Calculated properties

We ran r²SCAN on trigonal Li3NaC2O6 (P-3m1) (remark: doubtful: the cell and its end members may not have kept one structure) and found that its Na2CO3–Li2CO3 mixing energy (P63/mmc endmembers as reference) is 38.32 meV atom⁻¹.